We ran r²SCAN on the (114) surface plane of PdAgAu (I4_1/amd) and found that its γ_surf is 1.22 J m-2.
In the lab, TiO2 (rutile, P42/mnm) shows a mean surface energy of 2.2 J/m² (calorimetry). When the (010) surface of TiO2 (Pbcn) is calculated with r²SCAN, the γ_surf is 1.09 J m-2.
We ran r²SCAN on the (111) surface plane of NiAlGe (F-43m) (treated as non-magnetic) and found that its γ_surf is 1.42 J m-2.
We ran r²SCAN on the (111) surface plane of GdAuO3 (Pbcm) and found that its γ_surf is 1.02 J m-2.
We ran r²SCAN+D4 on the (101) surface plane of Sb2TeSe2 (Pnma) and found that its γ_surf is 0.19 J m-2.
We ran r²SCAN on the (0001) surface plane of Ni5Ga2Te2 (P-3m1) and found that its γ_surf is 0.10 J m-2.
When the (10-13) surface plane of Ti3SiC2 (titanium silicon carbide) (P6_3/mmc) is calculated with r²SCAN, the γ_surf is 2.68 J m-2.
When the (21-1) surface plane of Ag3NOF10 (P1) is calculated with r²SCAN+rVV10, the γ_surf is 0.26 J m-2.